bixbyite In2O3 (space group Ia-3), H on O's site, charge +1 / GGA-PBEsol / nearest-neighbor H–In distance 2.05 angstrom / separation of hydrogen from its 2nd nearest neighbouring indium atom 2.16 angstrom / d(H–In) for the 3rd nearest In atom 2.46 angstrom / H–In distance (4th nearest In atom) 2.51 angstrom